According to r2SCAN, vacancy-assisted Be migration in cubic trimolybdenum silicide (Mo3Si) (Pm-3n) (on Mo's site, paired with a vacancy of Mo) has a net Bader charge of the Be atom in the transition state of 1.34 e, a local magnetic moment on Be in the transition state of 0 μB, a transition-state relaxation volume of -9.0 Å^3, a d_min(Be-Si) at the TS of 2.37 Å and a d_min(Be-Mo) at the TS of 2.39 Å.